First-principles data

- Ca6HfO8 in Fm-3m, cubic, at 300 K: r²SCAN lattice heat conductivity 7.6 W/m·K, phonon thermal conductivity of the isotopically pure crystal 7.6 W/m·K, phonon thermal conductivity κ_ph in grains of size 100 nm 4.5 W/m·K, lattice thermal diffusivity 3.2 mm²/s, volumetric heat capacity at constant volume 2.36 MJ/(m³ K), heat-capacity-weighted relative anharmonic linewidth (% of phonon frequency) 1.8